DFT results

Crystal; Symmetry; Functional; Result
Y3CuAg2; P4/mmm; r2SCAN; "4d-projected local density of states at the Fermi level per eV per yttrium atom 0.75; 3d-projected local density of states at the Fermi level per eV per copper atom 0.099; 4d-projected local density of states at the Fermi level per eV per silver atom 0.052"
Ba2YSe3; C2/m; r2SCAN+rVV10; atomic volume 30.9 Å3/atom
Cs2TcCl5F; I4mm; r2SCAN+rVV10; "modulus of the technetium nuclear quadrupole coupling e²Qq/h 12.2 MHz; highest nuclear quadrupole resonance frequency of technetium 2.03 MHz; Vzz at the F nucleus 11.2 ×10²¹ V/m²; quadrupole asymmetry parameter for fluorine 0.00"
Ba2PdGe; Amm2; r2SCAN; "5p orbital population per Ba atom (occupied states) 6.0; occupied Ba 5p band center relative to the Fermi level -14.15 eV; 4d orbital population per Pd atom (occupied states) 9.5; occupied Pd 4d band center relative to the Fermi level -2.89 eV; 4s orbital population per Ge atom (occupied states) 1.7; occupied Ge 4s band center relative to the Fermi level -8.01 eV"
K3Na3SnBr8; R-3m; r2SCAN+rVV10 shifted to the HSE06 gap; "ordinary index no at 589 nm (E ⊥ c) 1.85; refractive index for 589 nm light polarised parallel to the c-axis 1.83"
CaPdAgAu; I-4m2; r2SCAN; "volume-normalized absorption cross section of a small nanosphere in water (400–700 nm) 24 μm²/μm³; volume-normalized absorption cross section of a small nanosphere in water (700–1350 nm) 5.8 μm²/μm³"
Ac2MnCrO6; Cmmm; r2SCAN+U; magnetic moment 0.00 μ_B/atom
Cu10Mn2Fe3Sn5S20; I222; r2SCAN; splitting between the top valence band and the next same-spin band 0.00 eV
GdTaSi; P4/nmm; r2SCAN; mean interband ε″ (800–2500 nm) 17
RuTe2; Pa-3; r2SCAN; "first-order pressure coefficient of the electronic gap -17.8 meV/GPa; computed V(dE_g/dV) 2.14 eV; computed dE_g^dir/d ln V 0.98 eV; hydrostatic bulk modulus 120 GPa"
Ba2(BO3)Cl; P-3m1; r2SCAN; formation energy from the elements -3.05 eV/atom
Ca3Pd2Zn2As4; P-3m1; r2SCAN; "4p orbital population per As atom (occupied states) 4.5; occupied As 4p band center relative to the Fermi level -2.59 eV"
Y3Mg3Zn2Al; P-62m; r2SCAN; "ε2^inter(3 eV) 8.6; ε2^inter(5 eV) 6.4"
La2Fe2O3S2; I4/mmm; r2SCAN; formation energy from the elements -2.34 eV/atom
ZrCu2; P6/mmm; r2SCAN; atomic volume 15.1 Å3/atom
Hf2Al6Si; C2/m; r2SCAN; "L* (CIELAB colour) 82; CIE a* 1; colour coordinate b* -2; C* (CIELAB color) 2"